Calculated properties

r²SCAN+rVV10 run on monoclinic TaNb2Te6 in C2/m finished: N(E_F) = 0.35 per eV per atom
r²SCAN+U run on YMnF5 in C2/c finished: electron mass parallel to the b-axis = 0.62 m₀, conduction-band effective mass along c = 0.63 m₀, effective mass of electrons normal to the (100) plane = 0.70 m₀